α-quartz SiO$_{2}$ in P3$_{2}$21, trigonal, Mg$_\text{Si}$–H$_\text{i}$, spin-polarized, total moment 1 μB at charge state -2 and 0 μB at charge state -3 | HSE (remark: one charge is never the lowest (negative U); the pair isn't bound at some charges; an unsure charge correction) | mass-weighted displacement ΔQ between the charge states (-2/-3) 7.33 amu^½ Å | largest displacement of an atom between the charge states (-2/-3) 1.46 Å
monoclinic ZrO$_{2}$ in P2$_{1}$/c, monoclinic, In$_\text{Zr}$, spin-polarized, total moment 2 μB at charge state +1 and 1 μB at charge state 0 | HISS (remark: the same atoms are lower as another defect) | mass-weighted displacement ΔQ between the charge states (+1/0) 2.82 amu^½ Å | largest displacement of an atom between the charge states (+1/0) 0.18 Å
diamond cubic Si, V$_\text{Si}$–V$_\text{Si}$, spin-polarized, total moment 1 μB at charge state +1 and 0 μB at charge state 0 | HSE (remark: may be a broken-symmetry spin state) | mass-weighted displacement ΔQ between the charge states (+1/0) 1.69 amu^½ Å | largest displacement of an atom between the charge states (+1/0) 0.24 Å
4H-SiC in P63mc, F on C's site next to a vacancy of Si, on the hexagonal site of C and the quasi-cubic site of Si, net spin 1 μB at charge 0 and 0 μB at charge -1 | HSE | mass-weighted displacement ΔQ between the charge states (0/-1) 0.74 amu^½ Å | largest displacement of an atom between the charge states (0/-1) 0.07 Å
beta-Si$_{3}$N$_{4}$, Si$_\text{N}$–V$_\text{N}$, at N sites with 3 Si neighbors (average 1.73 Å) and 3 Si neighbors (average 1.74 Å), spin moment 0 μB in the +2 charge state and 1 μB in the +1 charge state, with the +1 charge state in a metastable structure | HISS | mass-weighted displacement ΔQ between the charge states (+2/+1) 2.06 amu^½ Å | largest displacement of an atom between the charge states (+2/+1) 0.23 Å
baddeleyite-type HfO$_{2}$, Mo$_\text{Hf}$, spin-polarized, total moment 2 μB at charge state -2 and 1 μB at charge state -3 | r²SCAN (remark: one charge is never the lowest (negative U); one charge would lose its carrier to a band) | mass-weighted displacement ΔQ between the charge states (-2/-3) 4.70 amu^½ Å | largest displacement of an atom between the charge states (-2/-3) 0.39 Å
wurtzite GaN in P6$_{3}$mc, hexagonal, Ge$_\text{N}$, spin-polarized, total moment 2 μB at charge state +1 and 1 μB at charge state 0 | DD-r2SCAN | mass-weighted displacement ΔQ between the charge states (+1/0) 1.62 amu^½ Å | largest displacement of an atom between the charge states (+1/0) 0.10 Å
beta-Ga$_{2}$O$_{3}$ in C2/m, monoclinic, Cr$_\text{Ga}$, Ga site with 6 O ligands, mean bond length 2.00 Å, net spin moment 1 μB when the charge is +2 and 2 μB when it is +1, metastable geometry at charge +2 | DD-r2SCAN (remark: may be a broken-symmetry spin state) | mass-weighted displacement ΔQ between the charge states (+2/+1) 2.76 amu^½ Å | largest displacement of an atom between the charge states (+2/+1) 0.25 Å
O vacancy near the interface of Hf$_{0.5}$Zr$_{0.5}$O$_{2}$/SiO$_{2}$ on the (001) surface of Si, 2.3 Å into the amorphous SiO2 from interface 3, the second interface of SiO2 with Hf0.5Zr0.5O2, at a site bonded to 2 Si | HSE (remark: one site in one model; includes a wider rearrangement of the stack; not converged with the cell's size; this method missed its lab check; includes rebonding) | mass-weighted displacement ΔQ between the charge states (+2/0) 30.8 amu^½ Å
zinc-blende SiGe in F-43m, Tc on Si's site, an ordered alloy, net spin 1 μB at charge 0 and 0 μB at charge -1 | DD-r2SCAN | mass-weighted displacement ΔQ between the charge states (0/-1) 0.83 amu^½ Å | largest displacement of an atom between the charge states (0/-1) 0.04 Å
zincblende GaAs in F-43m, cubic, Pt$_\text{Ga}$, spin-polarized, total moment 2 μB at charge state +1 and 3 μB at charge state 0 | HSE (remark: the spin is unsure) | mass-weighted displacement ΔQ between the charge states (+1/0) 2.03 amu^½ Å | largest displacement of an atom between the charge states (+1/0) 0.07 Å
ordered Hf$_{0.5}$Zr$_{0.5}$O$_{2}$ in Pc, monoclinic, Mn$_\text{Hf}$, spin-polarized, total moment 3 μB at charge state 0 and 4 μB at charge state -1 | DD-r2SCAN | mass-weighted displacement ΔQ between the charge states (0/-1) 2.88 amu^½ Å | largest displacement of an atom between the charge states (0/-1) 0.35 Å